[HSE06] Sb6TeO12 (R-3): calculated Eg (direct) = 4.100 eV
[PBEsol] CdMoN2 (P63mc): average DOS within approximately ±0.2 eV of the Fermi level = 0.152 states/eV per atom